Calculations on TlFeO2 (space group P4_2/mnm) with r2SCAN+U yield a net magnetic moment μ of 0.0 μ_B/atom. Calculations on Ca2Gd2O5 (space group P-3) with r2SCAN meta-GGA yield a maximum local moment m_max of 6.86 Bohr magnetons, a μ_0M_s of 0.00 T and a magnetic energy difference ΔE = E_other − EFM (lowest-energy other order) of -3 meV per magnetic atom. Calculations on K2Ba2SCl4 (space group Pm) with r2SCAN meta-GGA yield a formation energy from the elements of -2.5 eV atom⁻¹. Calculations on ZnAl2Se4 (space group P-42c) (element: Al) with DFT (PBEsol) (remark: with PBEsol standing in) yield a site-averaged σ_iso(²⁷Al) of 447 ppm. With DFT (PBEsol), we obtain for Zr2Fe3Si (space group P63/mmc) a calculated density of 7.56 g cm⁻³ and a density of states at the Fermi energy of 0.60 per eV per atom. Calculations on Mn2CrS3 (space group C2/c) with HSE06 hybrid DFT yield a maximum local moment m_max of 4.37 Bohr magnetons and a μ_0M_s of 0.00 T. With r2SCAN meta-GGA, we obtain for Ba3ScInN4 (space group P-1) a formation energy from the elements of -0.9 eV atom⁻¹. Calculations on Fe3SiC (space group Cmcm) with DFT (PBEsol) yield a bulk modulus K of 247 GPa.